DFT results

* gas-phase reaction GeF4(PMe3) → GeF4 + PMe3: a collision-limit estimate on ωB97M(2)//PBE0-D3(BJ) (remark: not checked against measurements) log10 of an upper bound on the high-pressure rate constant in s⁻¹ (200 °C) 9.8, log10 of an upper bound on the high-pressure rate constant in s⁻¹ (300 °C) 11.2, log10 of an upper bound on the high-pressure rate constant in s⁻¹ (400 °C) 12.2
* gas-phase reaction PH2(NiPr2) → PH2 + NiPr2: a collision-limit estimate on PBE0-D3(BJ) (remark: not checked against measurements) log10 of an upper bound on the high-pressure rate constant in s⁻¹ (200 °C) -9.3, log10 of an upper bound on the high-pressure rate constant in s⁻¹ (300 °C) -4.3, log10 of an upper bound on the high-pressure rate constant in s⁻¹ (400 °C) -0.9
* gas-phase reaction AlCl2(SH) → AlCl2 + SH: a collision-limit estimate on ωB97M-V//PBE0-D3(BJ) (remark: not checked against measurements) log10 of an upper bound on the high-pressure rate constant in s⁻¹ (200 °C) -26.1, log10 of an upper bound on the high-pressure rate constant in s⁻¹ (300 °C) -18.5, log10 of an upper bound on the high-pressure rate constant in s⁻¹ (400 °C) -13.2
* gas-phase reaction Fe(PF3)3 → Fe(PF3)2 + PF3: a collision-limit estimate on r²SCAN-D4//PBE0-D3(BJ) (remark: not checked against measurements) log10 of an upper bound on the high-pressure rate constant in s⁻¹ (200 °C) -0.1, log10 of an upper bound on the high-pressure rate constant in s⁻¹ (300 °C) 3.4, log10 of an upper bound on the high-pressure rate constant in s⁻¹ (400 °C) 5.8
* gas-phase reaction RuF4 → RuF3 + F: a collision-limit estimate on CCSD(T)//PBE0-D3(BJ) (remark: not checked against measurements) log10 of an upper bound on the high-pressure rate constant in s⁻¹ (200 °C) -20.0, log10 of an upper bound on the high-pressure rate constant in s⁻¹ (300 °C) -13.4, log10 of an upper bound on the high-pressure rate constant in s⁻¹ (400 °C) -8.9
* gas-phase reaction AuCl → Au + Cl: a collision-limit estimate on r²SCAN-D4//PBE0-D3(BJ) (remark: not checked against measurements) log10 of an upper bound on the high-pressure rate constant in s⁻¹ (200 °C) -18.3, log10 of an upper bound on the high-pressure rate constant in s⁻¹ (300 °C) -12.6, log10 of an upper bound on the high-pressure rate constant in s⁻¹ (400 °C) -8.5
* gas-phase reaction Cd(NH2)2 → Cd(NH2) + NH2: a collision-limit estimate on r²SCAN-D4//PBE0-D3(BJ) (remark: not checked against measurements) log10 of an upper bound on the high-pressure rate constant in s⁻¹ (200 °C) -11.5, log10 of an upper bound on the high-pressure rate constant in s⁻¹ (300 °C) -6.4, log10 of an upper bound on the high-pressure rate constant in s⁻¹ (400 °C) -2.8
* gas-phase reaction GaH2(NEtMe) → GaH(NEtMe) + H: a collision-limit estimate on r²SCAN-D4//PBE0-D3(BJ) (remark: not checked against measurements) log10 of an upper bound on the high-pressure rate constant in s⁻¹ (200 °C) -20.0, log10 of an upper bound on the high-pressure rate constant in s⁻¹ (300 °C) -13.6, log10 of an upper bound on the high-pressure rate constant in s⁻¹ (400 °C) -9.1
* gas-phase reaction Ga(NMe2)(OiPr)2 → Ga(NMe2)(OiPr) + OiPr: a collision-limit estimate on r²SCAN-D4//PBE0-D3(BJ) (remark: not checked against measurements) log10 of an upper bound on the high-pressure rate constant in s⁻¹ (200 °C) -18.4, log10 of an upper bound on the high-pressure rate constant in s⁻¹ (300 °C) -11.7, log10 of an upper bound on the high-pressure rate constant in s⁻¹ (400 °C) -6.9
* gas-phase reaction BiMe2(NH2) → BiMe2 + NH2: a collision-limit estimate on CCSD(T)//PBE0-D3(BJ) (remark: not checked against measurements) log10 of an upper bound on the high-pressure rate constant in s⁻¹ (200 °C) -8.1, log10 of an upper bound on the high-pressure rate constant in s⁻¹ (300 °C) -3.7, log10 of an upper bound on the high-pressure rate constant in s⁻¹ (400 °C) -0.5
* gas-phase reaction Ta(nPr)Cl4 → TaCl4 + nPr: a collision-limit estimate on r²SCAN-D4//PBE0-D3(BJ) (remark: not checked against measurements) log10 of an upper bound on the high-pressure rate constant in s⁻¹ (200 °C) -2.3, log10 of an upper bound on the high-pressure rate constant in s⁻¹ (300 °C) 1.6, log10 of an upper bound on the high-pressure rate constant in s⁻¹ (400 °C) 4.3
* the gas-phase reaction LaCp3(CO) → LaCp3 + CO: a collision-limit estimate on ωB97M-V//PBE0-D3(BJ) (remark: not checked against measurements; at the collision or kT/h limit) log10 of an upper bound on the high-pressure rate constant in s⁻¹ (200 °C) 13.0, log10 of an upper bound on the high-pressure rate constant in s⁻¹ (300 °C) 13.1
* gas-phase reaction CrCp(CO)2(NO) → CrCp(CO)2 + NO: a collision-limit estimate on CCSD(T)//PBE0-D3(BJ) (remark: not checked against measurements; a large T1 diagnostic) log10 of an upper bound on the high-pressure rate constant in s⁻¹ (200 °C) -14.2, log10 of an upper bound on the high-pressure rate constant in s⁻¹ (300 °C) -8.3, log10 of an upper bound on the high-pressure rate constant in s⁻¹ (400 °C) -4.1
* gas-phase reaction GaCl2(OMe) → GaCl2 + OMe: a collision-limit estimate on PBE0-D3(BJ) (remark: not checked against measurements) log10 of an upper bound on the high-pressure rate constant in s⁻¹ (200 °C) -18.1, log10 of an upper bound on the high-pressure rate constant in s⁻¹ (300 °C) -11.7, log10 of an upper bound on the high-pressure rate constant in s⁻¹ (400 °C) -7.2
* gas-phase reaction Ge(NHMe)4 → Ge(NHMe)3 + NHMe: a collision-limit estimate on ωB97M-V//PBE0-D3(BJ) (remark: not checked against measurements) log10 of an upper bound on the high-pressure rate constant in s⁻¹ (200 °C) -16.9, log10 of an upper bound on the high-pressure rate constant in s⁻¹ (300 °C) -10.5, log10 of an upper bound on the high-pressure rate constant in s⁻¹ (400 °C) -6.0
* gas-phase reaction ReF6 → ReF5 + F: a collision-limit estimate on ωB97M-V//PBE0-D3(BJ) (remark: not checked against measurements; spin-orbit coupling is treated only roughly) log10 of an upper bound on the high-pressure rate constant in s⁻¹ (200 °C) -22.8, log10 of an upper bound on the high-pressure rate constant in s⁻¹ (300 °C) -15.7, log10 of an upper bound on the high-pressure rate constant in s⁻¹ (400 °C) -10.8